Calculated properties

When Nb on Hf's site next to Y on Hf's site in monoclinic HfO2 [P21/c] (charge -1, spin 1/2, about C1 symmetry, nucleus: O with 1 Hf at 2.01 Å, 1 Nb at 2.02 Å and 1 Y at 2.27 Å, 2.02 Å from the atom with the most spin) is calculated with HSE06, the Fermi contact hyperfine coupling a_iso of ¹⁷O is 3.24 MHz, the axial component of the ¹⁷O hyperfine tensor, (A∥ − A_iso)/2 is -4.97 MHz, the electric quadrupole interaction constant eQV_zz/h of O-17 is -1.95 MHz, the ηQ is 0.84, the spin density integrated over the atom's Voronoi cell is 0.040 electrons and the p-projected spin magnetization within the atom's PAW sphere is 0.010 electrons.

When the N_O–F_O center in θ-Al2O3 (charge -1, spin 1/2, on the O site with 3 Al at a mean 1.83 Å and the O site with 4 Al at a mean 1.93 Å, about C1 symmetry, nucleus: O with 3 Al at 1.77 to 1.79 Å, 1.77 Å from the atom with the most spin) is calculated with r²SCAN on HSE06 geometries (remark: this charge is never the stable one; in a test radical the isotropic part was over 25% off the all-electron value), the Fermi contact hyperfine coupling a_iso of ¹⁷O is -162 MHz and the axial component of the ¹⁷O hyperfine tensor, (A∥ − A_iso)/2 is -11.4 MHz.

When the Nb_Zr–F_O center in monoclinic ZrO2 (charge +1, spin 1/2, on the O site with 3 Zr at a mean 2.09 Å, about C1 symmetry, nucleus: O with 1 Nb at 1.99 Å and 2 Zr at 2.11 to 2.18 Å, 1.99 Å from the atom with the most spin) is calculated with HSE06, the Fermi contact hyperfine coupling a_iso of ¹⁷O is 3.10 MHz, the axial component of the ¹⁷O hyperfine tensor, (A∥ − A_iso)/2 is -2.37 MHz, the electric quadrupole interaction constant eQV_zz/h of O-17 is -1.57 MHz, the ηQ is 0.41, the spin density integrated over the atom's Voronoi cell is 0.019 electrons and the p-projected spin magnetization within the atom's PAW sphere is -0.001 electrons.